DFT results

crystal, space group, system, theory, remark, result, experimental value
infinite-layer SrCuO2, P4/mmm, "Si substituting for Cu, 1 in 8", DFT (r2SCAN), -, substitution energy -5.20 eV, -
BaMgPtGe2, I-4m2, "(100) surface plane, 8.8-Å-thick slab", r2SCAN+SOC, -, density of states within about 0.2 eV of the Fermi level 0.477 states/eV per atom, -
shandite-type Co3Sn2Se2, -, -, PBEsol+DMFT, -, largest lasting moment of a d shell in the paramagnet 0.396 μB; largest instantaneous moment of a d shell 1.449 μB, -
RuPt, R-3m, "neutral antisite Pt on the Ru sublattice, 32-site supercell", DFT (r2SCAN), -, mean outward shift of the defect site's first shell of neighbours 0.031 Å; largest shift of a host atom 0.031 Å, -
M-YTaO4, C2/c, "Mo substituting for Y, 1 in 8", DFT (r2SCAN), -, net spin moment of the cell 3 μB; largest spin moment on one atom 1.925 μB, -
Co, -, "(0001) film, about 10 Å thick, with Fe for the outermost Co", MS1, -, net moment 2.13 μB per atom, -
NiFe, P2/m, -, DFT (PBEsol), -, lattice constant a 4.320 Å; lattice constant b 2.472 Å; lattice constant c 6.065 Å; density 8.809 g/cm³; mean distance to the nearest neighbour 2.451 Å; mean distance from Fe to its 12 nearest neighbours 2.485 Å, "NiFe (tetrataenite, P4/mmm): density = 8.28 g/cm³"
Sr2Au3Al6, P-62m, "(10-10) surface plane, 20.6-Å-thick slab", vdW-DF2, -, density of states within about 0.2 eV of the Fermi level 0.472 states/eV per atom, -
Sc8InS4, I4/m, -, MVS, -, density of states within about 0.4 eV of the Fermi level 0.542 states/eV per atom, -
Cu2TeCl6, -, "neutral antisite Cu on the Te sublattice in a sheet, 36-atom supercell, referenced to the pure elements", DFT (PBEsol), -, defect formation energy 0.87 eV, -
Ga3Al2P3Sb2, Cm, -, DFT (r2SCAN), -, lattice constant a 6.992 Å; lattice constant b 20.34 Å; lattice constant c 4.055 Å, -
Ca2Mn2CuNiAs4, I2_12_12_1, -, PET-OMat-S (machine-learned potential), -, shear modulus (Hill average) 22.74 GPa; Young's modulus (Hill average) 61.22 GPa; highest zone-centre vibration of the computed cell 277.8 cm⁻¹; energy of mixing from Ca2Cu3NiAs4 and Ca2Mn3NiAs4 in the P-4m2 structure -11.94 meV/atom; Poisson's ratio (Hill average) 0.346; longitudinal speed of sound in a polycrystal 4.106 km/s, -
scheelite ZrGeO4, -, "Ni-for-Ge substitution, on 1 of 4 sublattice sites", r2SCAN+rVV10, -, net spin moment of the cell 4 μB; largest spin moment on one atom 2.093 μB, -
BaIrIn4, Pmma, "Ga-for-In substitution (next to 2 Ir), on 1 of 16 sublattice sites", DFT (r2SCAN), -, density of states within about 0.4 eV of the Fermi level 0.341 states/eV per atom, -
Rh7Pt, Fm-3m, -, r2SCAN+rVV10, -, density of states within about 0.4 eV of the Fermi level 1.335 states/eV per atom, -
PtAu3, R-3m, "(11-20) surface plane, 8.5-Å-thick slab", DFT (r2SCAN), -, surface energy 1.33 J/m², -
Cu2SiTe3, Cm, "neutral antisite Si on the Te sublattice (next to 2 Cu and 2 Si), 30-site supercell", DFT (PBEsol), -, density of states within about 0.4 eV of the Fermi level 0.288 states/eV per atom, -
Ti2ZrMoSe3S5, Cm, -, vdW-DF-C09, -, net moment 0.09 μB per atom, -
Zr5TiZn6, Cmmm, -, r2SCAN+rVV10, -, density of states within about 0.4 eV of the Fermi level 0.477 states/eV per atom, -
PdNi2Ge2, Pm, -, r2SCAN+rVV10, -, energy of formation -0.30 eV per atom, -
La6ZnIn, I4/mmm, "(100) surface plane, 7.9-Å-thick slab", DFT (r2SCAN), -, mean distance to the nearest neighbour 3.294 Å; distance between the film's outermost nuclei 5.719 Å; shortest distance between two atoms 3.182 Å, -
CaTl2I4, C2/m, "(100) surface plane, 6.5-Å-thick slab", hybrid DFT (HSE06), -, calculated smallest direct gap 3.516 eV, -
L21 TaCo2Al, -, "As-for-Co substitution, on 1 of 16 sublattice sites", OFR2, doubtful: it includes the strain energy of another functional's geometry, substitution energy 2.50 eV, -
HfAuAg, P4/nmm, -, DFT (r2SCAN), -, volume 18.7 Å³ per atom, -
Pu2RuOsB8, Amm2, -, PBEsol+SOC, not the ground state, "density of states within about 0.4 eV of the Fermi level 0.811 states/eV per atom; largest spin moment on one atom 3.902 μB; largest orbital moment on one atom, in size 2.050 μB", -
Ba2Cu3BiO6, P4/mmm, "(101) surface, 11.0 Å film", DFT (r2SCAN), -, work function 3.43 eV, -
NiBiSe, P213, -, optB86b-vdW, doubtful: it includes the strain energy of another functional's geometry, energy of formation -0.27 eV per atom, -
Sr4RhAg2, C2/m, "(110) surface plane, 4.4-Å-thick slab", DFT (PBEsol), -, work function 2.37 eV, -
Ta2Nb4C3, Cm, "Mo-for-Nb substitution (site 4 of 4), on 1 of 12 sublattice sites", DFT (r2SCAN), -, lattice constant a 11.28 Å; lattice constant b 3.119 Å; lattice constant c 7.329 Å; mean distance from the doped site to its 3 nearest neighbours 2.162 Å; change in volume per atom -0.709 %, -
MoNi9Ga2, P4/mmm, "neutral Ga vacancy, 48-site supercell", rev-vdW-DF2, -, density of states within about 0.4 eV of the Fermi level 0.874 states/eV per atom, -
Cs2ThI6, Fm-3m, "(111) surface plane, 6.9-Å-thick slab", DFT (PBEsol), -, surface energy 0.04 J/m², -
InGa4N5, Imm2, -, hybrid DFT (HSE06), -, lattice constant a 3.239 Å; lattice constant b 16.28 Å; lattice constant c 4.591 Å, -